crystal	system	functional	remark	solution energy (taking up rutile GeO2 and giving off monoclinic ZrO2) [eV per Ge]
M-phase (P21/c) ZrO₂ (111) film with 6 layers of metal ions and vacuum on both sides	clean surfaces, 1 substitutional Ge for Zr in a 49 Å² lateral cell, dopants in the outermost cation layer	one-shot HSE06 on r2SCAN+rVV10 orbitals and geometries	not checked against measurements; includes a lasting rearrangement of the host	0.197